Crystal  Symmetry  System  Method  Remark  Single-atom spring constant k_max along the stiffest direction with all other atoms clamped [eV/Å²]  Intermediate principal value of the onsite force-constant tensor Φii (all other atoms clamped) [eV/Å²]  Smallest eigenvalue of the on-site force-constant matrix with all other atoms held fixed [eV/Å²]
2H-MoS2  P63/mmc  O on S's site next to a vacancy of Mo, 2H polytype, at the measured lattice, charge -2, C1 symmetry, atom: the defect's O, with 2 Mo as neighbours  r²SCAN  the structure may be metastable in r2SCAN  19.6  11.7  5.88
beta-gallium sesquioxide  C2/m  defect pair of Si incorporated on the Ga sublattice and Ti incorporated on the Ga sublattice, charge +1, at a 4-fold site of Ga and a 6-fold site of Ga, Cs symmetry, atom: the defect's Si, with 4 O as neighbours  r²SCAN  -  44.3  41.9  37.5
4H-carborundum  -  defect pair of Cl incorporated on the C sublattice and Mg incorporated on the Si sublattice, 4H polytype, charge 0, C1 symmetry, atom: the defect's Mg, with 3 C and 1 Cl as neighbours  r²SCAN  -  18.2  17.4  10.9
aluminium nitride  -  defect pair of the N self-interstitial and the N self-interstitial, charge -2, Cs symmetry, atom: the defect's N with the longer distance to its nearest N, with 1 N and 4 Al as neighbours  r²SCAN  -  36.2  21.9  5.44